First-principles data

| Formula | Symmetry | Case | Method | Density of states within about 0.2 eV of the Fermi level [states/eV per atom] |
|---|---|---|---|---|
| NbTa2P(010) surface | Cmcm, orthorhombic | d_slab = 4.8 Å | mBEEF | 1.060 |